DFT results

Formula & Symmetry & System & Method & Remark & Result \\
\hline
Pd$_2$Si & No. 189 & vacancy-mediated cobalt diffusion, at a Pd lattice site with a paired Pd vacancy, rich limits bounded by the pure elements or by spontaneously forming vacancies, no competing compounds included & PBEsol on r2SCAN geometries & the same calculation in r2SCAN missed its lab check; a lower path may be missing; diffusion in real samples may be far faster & activation energy for diffusion including vacancy formation in the palladium-rich limit 3.34 eV; activation energy for diffusion including vacancy formation in the silicon-rich limit 2.19 eV \\
H/Cu(110) at a coverage of 1.4 atoms/nm² & - & recoil ejection of CuH from the surface, kick along the outward normal to the group CuH as a whole with ligands that it shared with its neighbours, which has 7 Cu-Cu and 2 H-Cu bonds to the surface and whose Cu lies 0.51 Å below the highest atom, 0.72 nm² cell at 0 K & r2SCAN molecular dynamics & this method missed its lab check on differences between elements' cohesive energies & threshold recoil energy 4.66 eV; threshold recoil energy as a multiple of the removal energy without relaxation 1.09 \\
HfO2 & Pca21 & C on O's site next to Zr on Hf's site, charge -2, at a 4-fold site of O, C1 symmetry & HSE06 at r2SCAN's lattice & - & average distance between the defect C atom and 3 neighboring Hf atoms 2.111 angstrom \\
Ge on Hf's site near the interface of monoclinic HfO2(001) on amorphous SiO2 & - & 0.5 Å into the monoclinic HfO2 from interface 2, at a site bonded to 7 O & HSE06 & one site in one model & net spin moment, q = +2 0.00 μB; minimum bond length at the Ge atom (Ge–O bond), charge state +2 1.709 angstrom; net atomic charge on the Ge atom from IAO population analysis, charge state +2 1.65 e \\
amorphous In-Ga-Zn-O (In:Ga:Zn = 1:4:1) & - & O atom (bonded to 1 In, 2 Ga and 1 Zn; 2.60 Å from the defect) at an O vacancy (charge 0; the missing O was bonded to 3 Ga and 1 Zn; nearest metals Ga at 1.4 Å, Ga at 1.8 Å, Ga at 2.4 Å, Zn at 2.5 Å and Ga at 3.7 Å) & HSE06 on r2SCAN geometries & such values missed their lab check; a learned potential made the glass & ¹⁷O quadrupolar coupling constant C_Q 2.55 MHz \\
reaction PtCl2(CO)2* → PtCl(CO)2* + Cl* on Si-terminated PtSi(011) (axes b < a < c) precovered with 17.7 Pt per nm² & - & 1.58 nm² cell & harmonic transition-state theory on r2SCAN+rVV10//rev-vdW-DF2 & the same calculation in rev-vdW-DF2 missed its lab check on clean surfaces' barriers; the surface itself rearranges; an adsorbed state may be short-lived; may be too fast, as any rise to the separated fragments isn't counted & log10 of the rate constant of the forward reaction in s⁻¹ at 200 °C 9.9; log10 of the rate constant of the forward reaction in s⁻¹ at 300 °C 10.3; log10 of the rate constant of the forward reaction in s⁻¹ at 400 °C 10.6 \\
reaction C2* → 2 C* on Mo/Si-terminated tetragonal MoSi2(110) & - & - & optB88-vdW//rev-vdW-DF2 & the same calculation in rev-vdW-DF2 missed its lab check; a much lower path may exist & activation barrier relative to the adsorbed reactant 2.16 eV \\
w-AlN & - & zinc-vacancy pair (Zn$_\text{Al}$–V$_\text{Al}$), charge -1, spin 3/2, about Cs symmetry, nucleus: Zn with 4 N at 1.97 to 2.03 Å, part of the defect, 1.97 Å from the atom with the most spin & HSE06 & - & quadrupole coupling constant of ⁶⁷Zn -5.24 MHz; η$_{EFG}$ 0.04; spin density integrated over the atom's Voronoi cell 0.012 electrons; s-projected spin magnetization within the atom's PAW sphere -0.004 electrons; atomic p spin population ρ$_p$ (PAW sphere) -0.004 electrons; d-orbital spin population in the atom's PAW sphere 0.022 electrons \\